Simulation summary

| Formula | Functional | Remark | Result |
|---|---|---|---|
| ZrZn2 on GaN(0001) | r2SCAN with HSE06 band edges | this method failed its lab check | E_c − E_F at the interface 0.42 eV; E_F − E_v at the interface 2.74 eV |
| TiO2(112) [I4_1/amd] on an AlAs(110) substrate | r2SCAN+rVV10 | - | W_sep 0.90 J m-2; minimum atom–atom distance between film and substrate 1.74 Å; interface dipole potential step ΔV -0.15 eV |
| AlB2(0001) on a CuInO2(01-12) substrate | r2SCAN+rVV10 | this method failed a lab check: work of separation | W_sep 2.42 J m-2 |
| P63/mmc InGaO3(11-20) on F-43m CdS(110) | r2SCAN+rVV10 | - | W_sep 1.03 J m-2; minimum atom–atom distance between film and substrate 2.23 Å; interface dipole potential step ΔV -0.77 eV |
| AlxGa1−xN (x = 0.1875)/AlxGa1−xN (x = 0.3125) heterostructure on a (0001) GaN substrate | HSE06+SOC | - | conduction band discontinuity ΔE_c (positive if higher in the second layer) 0.141 eV; calculated E_g(first layer) 3.572 eV; calculated E_g(second layer) 3.795 eV |
| Hg0.4375Zn0.5625S0.875Te0.125/AlAs0.8125Sb0.1875 on Ge0.90625Sn0.09375(110) | HSE06+SOC | this method failed a lab check: barrier for electrons | conduction band discontinuity ΔE_c (positive if higher in the second layer) 0.917 eV |
| ZrSi(001) on a NdB6(111) substrate | r2SCAN+rVV10 | - | W_sep 2.01 J m-2; minimum atom–atom distance between film and substrate 1.99 Å; contact potential difference Φ(film) − Φ(substrate) -0.38 eV |
| CdSe/Zn0.875Mg0.125Te on CdSe(001) | HSE06+SOC | - | conduction band discontinuity ΔE_c (positive if higher in the second layer) 1.346 eV; valence band discontinuity ΔE_v (positive if higher in the first layer) -0.716 eV; calculated E_g(first layer) 1.387 eV; calculated E_g(second layer) 2.017 eV |